- trigonal Ga2Pt2YSr (space group P-3m1): r2SCAN meta-GGA density of electronic states g(E) within roughly 0.2 eV on either side of the Fermi level 0.525 states/eV per atom, unscreened plasma energy averaged over polarisation directions 5.193 eV, intraband plasma energy for polarisation parallel to the basal plane 6.018 eV, Drude ħω_p (c-axis component) 2.909 eV, mean ρ0 × λ over crystal directions 12.57 10⁻¹⁶ Ω m², basal-plane ρλ 9.815 10⁻¹⁶ Ω m²
- K2MoOF5 (space group I4mm): DD-r2SCANH highest spin magnetic moment among all atomic sites 0.566 μ_B